DFT results

According to rev-vdW-DF2, substitutional Cu at the Ti site 3.8 Å below the Si/Ti-terminated Ti5Si3(0001) surface has a height of Cu above the clean surface's top atoms of -3.79 Å, a displacement of Cu from the lattice site of 0.06 Å, a distance from Cu to the nearest Si of 2.54 Å, a distance from Cu to the nearest Ti of 2.60 Å, a Bader charge of Cu of -0.27 e and a largest displacement of a host atom of 0.06 Å.